compound  case  functional  remark  result
isolated slab with 6 metal-atom layers built from bulk P42/nmc ZrO2 in the (001) orientation  2 adsorbed NH3 per face per 26 Å² surface unit cell, indices based on a 3.6 × 3.6 × 5.2 Å unit cell  LDA on r2SCAN+rVV10 geometries  not checked against measurements; the bare film is only metastable; it may have no barrier to the lower form; only metastable  average adsorption energy E_ads per NH3 molecule, referenced to the clean slab (negative if favourable) -1.182 eV
isolated slab with 5 metal-atom layers built from bulk P42/nmc Hf0.5Zr0.5O2 in the (101) orientation  4 NH-for-O substitution(s) per 45 Å² surface cell on each side, layer-by-layer Hf/Zr ordering, indices of the 3.6 × 3.6 × 5.2 Å bulk cell  PBEsol on r2SCAN+rVV10 geometries  not checked against measurements; the bare film is only metastable  E_sub per O replaced by NH (referenced to the clean slab, NH3 consumed, H2O formed, negative if favored) 0.940 eV
isolated slab with 6 metal-atom layers built from bulk P42/nmc HfO2 in the (110) orientation  2 adsorbed NH3 per face per 26 Å² surface unit cell, indices based on a 3.6 × 3.6 × 5.2 Å unit cell  HSE06 on r2SCAN+rVV10 geometries  not checked against measurements; it may have no barrier to the lower form; the bare film was held to its symmetry; only metastable  average adsorption energy E_ads per NH3 molecule, referenced to the clean slab (negative if favourable) -0.650 eV